Within r2SCAN, Sr2Pt12Ge7 (P-6, hexagonal) is found to have a Sr 4d partial density of states at the Fermi level per eV per Sr atom of 0.37, a Pt 5d partial density of states at the Fermi level per eV per Pt atom of 0.33, a Ge 4s partial density of states at the Fermi level per eV per Ge atom of 0.060 and a Ge 4p partial density of states at the Fermi level per eV per Ge atom of 0.28.
Within r2SCAN, Mg4Ag5Sn (P4/mmm) is found to have an Ag 4d partial density of states at the Fermi level per eV per Ag atom of 0.027, a Sn 5s partial density of states at the Fermi level per eV per Sn atom of 0.080 and a Sn 5p partial density of states at the Fermi level per eV per Sn atom of 0.47.
Pd2ZrGa (Fm-3m) was studied in r2SCAN, where its Pd 4d partial density of states at the Fermi level per eV per Pd atom equals 0.38, its Zr 4d partial density of states at the Fermi level per eV per Zr atom equals 1.10, its Ga 4s partial density of states at the Fermi level per eV per Ga atom equals 0.034 and its Ga 4p partial density of states at the Fermi level per eV per Ga atom equals 0.50.
TaNiB (P21/m, monoclinic) was studied in r2SCAN, where its Ta 5d partial density of states at the Fermi level per eV per Ta atom equals 0.43, its Ni 3d partial density of states at the Fermi level per eV per Ni atom equals 0.32 and its B 2p partial density of states at the Fermi level per eV per B atom equals 0.13.
Within r2SCAN, 3R-Gd2Co7 is found to have a Gd 5d partial density of states at the Fermi level per eV per Gd atom of 0.39, a Gd 4f partial density of states at the Fermi level per eV per Gd atom of 0.020 and a Co 3d partial density of states at the Fermi level per eV per Co atom of 1.02.
Rh4AgIn5 (P4/mmm, tetragonal) was studied in r2SCAN, where its Rh 4d partial density of states at the Fermi level per eV per Rh atom equals 0.52, its Ag 4d partial density of states at the Fermi level per eV per Ag atom equals 0.047, its In 5s partial density of states at the Fermi level per eV per In atom equals 0.043 and its In 5p partial density of states at the Fermi level per eV per In atom equals 0.20.
Cu5Zn5Ga2 (R-3m, rhombohedral) was studied in r2SCAN, where its Cu 3d partial density of states at the Fermi level per eV per Cu atom equals 0.064, its Zn 3d partial density of states at the Fermi level per eV per Zn atom equals 0.007, its Ga 4s partial density of states at the Fermi level per eV per Ga atom equals 0.043 and its Ga 4p partial density of states at the Fermi level per eV per Ga atom equals 0.39.
YPd3Pt2 (R-3m, rhombohedral) was studied in r2SCAN, where its Y 4d partial density of states at the Fermi level per eV per Y atom equals 0.20, its Pd 4d partial density of states at the Fermi level per eV per Pd atom equals 0.40 and its Pt 5d partial density of states at the Fermi level per eV per Pt atom equals 0.87.
Within r2SCAN, YAg6Al6 (Immm) is found to have an Y 4d partial density of states at the Fermi level per eV per Y atom of 0.67, an Ag 4d partial density of states at the Fermi level per eV per Ag atom of 0.053 and an Al 3p partial density of states at the Fermi level per eV per Al atom of 0.24.
Within r2SCAN, MgRh6Ir (Fm-3m) is found to have a Rh 4d partial density of states at the Fermi level per eV per Rh atom of 0.97 and an Ir 5d partial density of states at the Fermi level per eV per Ir atom of 1.11.
Within r2SCAN, CaZr2Pd9 (P4/mmm) is found to have a Ca 3d partial density of states at the Fermi level per eV per Ca atom of 0.23, a Zr 4d partial density of states at the Fermi level per eV per Zr atom of 0.44 and a Pd 4d partial density of states at the Fermi level per eV per Pd atom of 0.077.
Within r2SCAN, Pt3AuZn6 (P21/m, monoclinic) is found to have a Pt 5d partial density of states at the Fermi level per eV per Pt atom of 0.23, an Au 5d partial density of states at the Fermi level per eV per Au atom of 0.079 and a Zn 3d partial density of states at the Fermi level per eV per Zn atom of 0.007.